## C3H11N11O3 (P-1)
r2SCAN+rVV10 results
computed minimum direct energy gap: 3.46 eV